First-principles data

Q: What does DFT (PBEsol) give for ordered Mg$_{0.5}$Zn$_{0.5}$Se (P3m1, no. 156)?
A: The theoretical E$_{g}$ (direct) is 1.576 eV.

Q: What does DFT (PBEsol) give for CoMn$_{3}$Ni$_{4}$ (P4/mmm, no. 123) (+0.8% [110] uniaxial strain) (remark: not the ground state)?
A: The density of states within about 0.2 eV of the Fermi energy is 1.323 states/eV per atom, the spin polarization around the Fermi energy is 11.54 %, the highest spin magnetic moment among all atomic sites is 1.779 Bohr magnetons, the E(ε) − E(0) is 0.388 meV atom⁻¹ and the uniaxial tensile stress (negative in compression) is 1.434 GPa.

Task: estimate the MACE-MPA-0 (machine-learned potential) result for MgW$_{4}$AlC$_{2}$ (P-6m2, no. 187) (remark: without LO-TO splitting).
Answer: top zone-centre optical mode 413 1/cm

Q: What does HSE06+D3 give for Hg$_{3}$Ga$_{3}$Te$_{2}$SeI$_{3}$ (P31m, no. 157)?
A: The theoretical bandgap energy is 1.54 eV.